First-principles data

At the r²SCAN+rVV10 level, P6322 SrTa4O11(11-20) on F-43m GaAs(110) shows a work of separation of 0.647 J/m², a shortest distance across of 1.95 Å and an interface dipole of -0.758 eV.
According to a dielectric-dependent hybrid with spin–orbit coupling, the β-Al0.75In0.5Ga0.75O3–β-Al1.25In0.25Ga0.5O3 heterointerface, pseudomorphic on β-Al0.75In0.5Ga0.75O3(010) (remark: this method failed a lab check: barrier for holes) has a hole barrier from the first layer into the second of 0.126 eV.